Simulation summary

B4 ZnO, vacancy–Cu complex (V_{O}–Cu_{Zn}), charge +2, spin 1/2, about Cs symmetry, nucleus: Zn with 4 O at 1.96 to 2.02 Å, 3.09 Å from the atom with the most spin, mean of 2 alike; DD-PBE0 on HSE06 geometries; ⁶⁷Zn electric quadrupole coupling e²qQ/h 6.83 MHz; spin density integrated over the atom's Voronoi cell 0.001 electrons
InGaZnO4 in P2/m, S atom occupying an O lattice site, Ga and Zn ordered in rows, charge +3, spin 1/2, on the O site with 3 In and 1 Zn at a mean 2.12 Å, about C1 symmetry, nucleus: Zn with 3 O at 1.85 to 1.99 Å and 1 S at 2.37 Å, 2.37 Å from the atom with the most spin; HSE06 (remark: this charge is never the stable one; the sign means little, as η is near 1); ⁶⁷Zn electric quadrupole coupling e²qQ/h 40.7 MHz; asymmetry of the EFG tensor 0.92